Calculated properties

| Crystal | System | Theory | Remark | Ir-O distance in the transition state (breaking bond) [Å] | C-O distance in the transition state (forming bond) [Å] | Magnitude of the transition state's imaginary frequency (rigid slab) [cm-1] | Net Bader charge on the adsorbate in the transition state [e] | Zero-point correction to the forward barrier [eV] |
|---|---|---|---|---|---|---|---|---|
| the reaction Ir(hfac)(CO)2* + O* → Ir(CO)2* + CF3C(O)2CHC(CF3)O* on Ir(211) precovered with 5.5 O per nm² | 1.82 nm² cell, hfac: hexafluoroacetylacetonate | rev-vdW-DF2 | the barrier may be too high, as the path starts above the reactants' lowest state; the layer rearranges into a higher form than its reference, and a lower one may exist; the search may have missed a lower arrangement of the layer; the barrier may be too low, as DFT didn't follow the whole path; DFT didn't follow the whole path | 2.20 | 2.05 | 261 | -0.96 | -0.03 |